At the PBE level, tetragonal ordered Al0.5In0.5N (P-4m2, No. 115) shows a volumetric mass density of 5.376 g/cc, a nearest-neighbor distance averaged over all atoms of 1.991 Å, an average nearest-neighbor distance around In (CN = 4) of 2.163 Å and an average nearest-neighbor distance around Al (CN = 4) of 1.934 Å. According to r2SCAN, Pb4TeSe3 (Pm-3m) has a volumetric mass density of 7.998 g/cc, a nearest-neighbor distance averaged over all atoms of 3.140 Å, a cell length a of 6.281 Å, an average nearest-neighbor distance around Te (CN = 6) of 3.140 Å and an average nearest-neighbor distance around Se (CN = 6) of 3.140 Å. According to PBEsol, TaNbW6Si6Ge2 (Fmm2) has a volumetric mass density of 11.72 g/cc, a nearest-neighbor distance averaged over all atoms of 2.607 Å, a cell length a of 5.460 Å, a lattice parameter b of 9.691 Å, a c-axis length of 18.11 Å and an average nearest-neighbor distance around Ta (CN = 12) of 2.804 Å. According to PBEsol, orthorhombic AlAsGa3P2Sb (Pmm2, No. 25) has a volumetric mass density of 4.521 g/cc, a nearest-neighbor distance averaged over all atoms of 2.422 Å, a cell length a of 4.006 Å, a lattice parameter b of 8.018 Å, a c-axis length of 5.658 Å and an average nearest-neighbor distance around As (CN = 4) of 2.442 Å. At the PBE level, wulfenite (MoO4Pb) shows a volumetric mass density of 6.525 g/cc, a nearest-neighbor distance averaged over all atoms of 1.932 Å, a cell length a of 5.509 Å, a c-axis length of 12.31 Å and an average nearest-neighbor distance around Mo (CN = 4) of 1.786 Å. In the lab, it shows a density of 6.9 g/cm³ (tetragonal, single crystal, 293 K) and a = 5.435, c = 12.11 Å (wulfenite). At the PBE level, zincblende Sn0.5Ge0.5 shows a volumetric mass density of 5.291 g/cc, a nearest-neighbor distance averaged over all atoms of 2.692 Å, an average nearest-neighbor distance around Ge (CN = 4) of 2.692 Å and an average nearest-neighbor distance around Sn (CN = 4) of 2.692 Å. According to PBEsol, β-quartz GeO2 (P6222, No. 180) has a volumetric mass density of 3.526 g/cc and a cell length a of 5.381 Å. As measured, GeO2 (tetragonal, P42/mnm) has a density of 6.24 g/cm³. According to PBEsol, monoclinic GeS6Si2 (C2, No. 5) has a volumetric mass density of 2.754 g/cc, a nearest-neighbor distance averaged over all atoms of 2.151 Å, a cell length a of 10.24 Å, a lattice parameter b of 5.571 Å, a c-axis length of 6.789 Å and an angle between the a and c axes of the conventional cell of 91.19 °. According to PBEsol, monoclinic As5Ga3In3Sb (Cm, No. 8) has a volumetric mass density of 5.513 g/cc, a nearest-neighbor distance averaged over all atoms of 2.512 Å, a cell length a of 7.279 Å, a lattice parameter b of 12.62 Å, a c-axis length of 7.298 Å and an angle between the a and c axes of the conventional cell of 109.4 °. At the PBEsol level, cubic ordered Sn0.375Si0.125Ge0.5 (P-43m, No. 215) shows a volumetric mass density of 5.285 g/cc, a nearest-neighbor distance averaged over all atoms of 2.516 Å, a cell length a of 5.963 Å, an average nearest-neighbor distance around Si (CN = 4) of 2.448 Å and an average nearest-neighbor distance around Sn (CN = 4) of 2.629 Å. At the PBE level, monoclinic ordered Al0.625In0.375N (Cm, No. 8) shows a volumetric mass density of 4.926 g/cc, a nearest-neighbor distance averaged over all atoms of 1.951 Å, a cell length a of 11.43 Å, a lattice parameter b of 6.560 Å, a c-axis length of 5.319 Å and an angle between the a and c axes of the conventional cell of 90.25 °. At the PBEsol level, NbC (Immm) shows a volumetric mass density of 7.918 g/cc, a nearest-neighbor distance averaged over all atoms of 2.223 Å and an average nearest-neighbor distance around Nb (CN = 6) of 2.224 Å. When NbC (fcc, Fm-3m) is measured, the density is 7.8 g/cm³ (pyrolytic deposit). At the r2SCAN level, Pb2Si3Ge5 (Imm2) shows a volumetric mass density of 5.766 g/cc, a nearest-neighbor distance averaged over all atoms of 2.465 Å, a cell length a of 4.103 Å, a lattice parameter b of 20.57 Å, a c-axis length of 5.883 Å and an average nearest-neighbor distance around Pb (CN = 4) of 2.690 Å. According to PBEsol, cubic CoCuFe4O8 (F-43m, No. 216) has a volumetric mass density of 6.072 g/cc, a nearest-neighbor distance averaged over all atoms of 1.900 Å, a cell length a of 8.033 Å, an average nearest-neighbor distance around Cu (CN = 4) of 1.932 Å and an average nearest-neighbor distance around Co (CN = 4) of 1.879 Å. At the PBE level, monoclinic AlB2Ga3P6 (Pm, No. 6) shows a volumetric mass density of 3.506 g/cc, a nearest-neighbor distance averaged over all atoms of 2.159 Å, a cell length a of 6.422 Å, a lattice parameter b of 3.637 Å, a c-axis length of 8.997 Å and an angle between the a and c axes of the conventional cell of 91.29 °. At the LDA level, monoclinic P2Pd (C2/c, No. 15) shows a volumetric mass density of 5.805 g/cc, a nearest-neighbor distance averaged over all atoms of 2.239 Å, a cell length a of 6.723 Å, a lattice parameter b of 5.814 Å, a c-axis length of 5.818 Å and an angle between the a and c axes of the conventional cell of 122.1 °. When P2Pd (C2/c) is measured, the density is 5.638 g/cm³ (x-ray). According to PBE, orthorhombic Co2MoSi3Ti2 (Cmcm, No. 63) has a volumetric mass density of 6.102 g/cc, a nearest-neighbor distance averaged over all atoms of 2.347 Å, a cell length a of 3.746 Å, a lattice parameter b of 9.458 Å, a c-axis length of 12.10 Å and an average nearest-neighbor distance around Ti (CN = 15) of 2.865 Å. At the PBE level, cubic Ag3Sb (Pm-3m, No. 221) shows a volumetric mass density of 9.335 g/cc, a nearest-neighbor distance averaged over all atoms of 3.037 Å, a cell length a of 4.295 Å, an average nearest-neighbor distance around Ag (CN = 12) of 3.037 Å and an average nearest-neighbor distance around Sb (CN = 12) of 3.037 Å. Measurements on Ag3Sb (dyscrasite, Pmm2) find a density of 9.74 g/cm³. At the PBE level, trigonal Hf3MoN6W2 (P3, No. 143) shows a volumetric mass density of 12.85 g/cc, a nearest-neighbor distance averaged over all atoms of 2.096 Å, a cell length a of 5.255 Å, a c-axis length of 5.855 Å, an average nearest-neighbor distance around W (CN = 3) of 2.070 Å and an average nearest-neighbor distance around Mo (CN = 3) of 2.148 Å. At the PBEsol level, NaAg2Al3O6 (C2/m) shows a volumetric mass density of 5.651 g/cc, a nearest-neighbor distance averaged over all atoms of 2.069 Å, a cell length a of 4.984 Å, a lattice parameter b of 8.631 Å, a c-axis length of 5.920 Å and an angle between the a and c axes of the conventional cell of 106.4 °. According to PBE, orthorhombic ordered Si0.5Sn0.25Ge0.25 (Pmm2, No. 25) has a volumetric mass density of 4.153 g/cc, a nearest-neighbor distance averaged over all atoms of 2.474 Å, an average nearest-neighbor distance around Ge (CN = 4) of 2.546 Å and an average nearest-neighbor distance around Sn (CN = 4) of 2.612 Å. According to PBE, cubic Ag4OS (P-43m, No. 215) has a volumetric mass density of 5.967 g/cc, a nearest-neighbor distance averaged over all atoms of 2.136 Å, an average nearest-neighbor distance around O (CN = 4) of 2.097 Å and an average nearest-neighbor distance around S (CN = 4) of 2.329 Å. At the PBEsol level, tetragonal Ge2Hf2NiPt (P-4m2, No. 115) shows a volumetric mass density of 11.86 g/cc, a nearest-neighbor distance averaged over all atoms of 2.568 Å, a cell length a of 4.196 Å, a c-axis length of 18.04 Å and an average nearest-neighbor distance around Hf (CN = 4) of 2.582 Å. At the PBEsol level, PtAu (P4/mmm) shows a volumetric mass density of 20.47 g/cc, a nearest-neighbor distance averaged over all atoms of 2.801 Å, an average nearest-neighbor distance around Pt (CN = 12) of 2.823 Å and an average nearest-neighbor distance around Au (CN = 12) of 2.823 Å. According to PBE, orthorhombic GeSiTaTi (Pmmn, No. 59) has a volumetric mass density of 8.579 g/cc, a nearest-neighbor distance averaged over all atoms of 2.580 Å, a cell length a of 3.621 Å, a lattice parameter b of 4.655 Å, a c-axis length of 7.569 Å and an average nearest-neighbor distance around Ta (CN = 12) of 2.857 Å. According to r2SCAN, monoclinic InO3Y (Pm, No. 6) has a volumetric mass density of 6.440 g/cc, a nearest-neighbor distance averaged over all atoms of 2.187 Å, a cell length a of 8.997 Å, a lattice parameter b of 3.308 Å, a c-axis length of 9.179 Å and an angle between the a and c axes of the conventional cell of 108.1 °. At the PBEsol level, YInV2O8 (I-4) shows a volumetric mass density of 5.318 g/cc, a nearest-neighbor distance averaged over all atoms of 1.822 Å, a cell length a of 4.958 Å, a c-axis length of 11.02 Å, an average nearest-neighbor distance around Y (CN = 8) of 2.332 Å and an average nearest-neighbor distance around In (CN = 8) of 2.297 Å. According to PBEsol, Ca6SiGeO2 (Imm2) has a volumetric mass density of 3.049 g/cc, a nearest-neighbor distance averaged over all atoms of 2.487 Å, a cell length a of 6.591 Å, a lattice parameter b of 9.323 Å, a c-axis length of 6.614 Å and an average nearest-neighbor distance around Ge (CN = 12) of 3.303 Å. At the LDA level, monoclinic Al3As8Ga2In3 (Pm, No. 6) shows a volumetric mass density of 5.026 g/cc, a nearest-neighbor distance averaged over all atoms of 2.470 Å, a cell length a of 9.992 Å, a lattice parameter b of 4.085 Å, a c-axis length of 9.998 Å and an angle between the a and c axes of the conventional cell of 109.5 °. According to PBEsol, monoclinic Al2In3N8ScY2 (Pm, No. 6) has a volumetric mass density of 6.461 g/cc, a nearest-neighbor distance averaged over all atoms of 2.238 Å, a cell length a of 5.590 Å, a lattice parameter b of 3.238 Å, a c-axis length of 10.57 Å and an angle between the a and c axes of the conventional cell of 100.1 °. At the PBE level, Cs2NaScF6 (P4/mmm) shows a volumetric mass density of 4.013 g/cc, a nearest-neighbor distance averaged over all atoms of 2.292 Å, a cell length a of 6.526 Å, a c-axis length of 4.349 Å and an average nearest-neighbor distance around Cs (CN = 12) of 3.211 Å. According to PBEsol, rhombohedral BiFe2O6Ti (R3, No. 146) (remark: not the ground state) has a volumetric mass density of 6.691 g/cc, a nearest-neighbor distance averaged over all atoms of 1.987 Å, a cell length a of 5.304 Å, a c-axis length of 14.20 Å and an average nearest-neighbor distance around Fe (CN = 6) of 2.095 Å.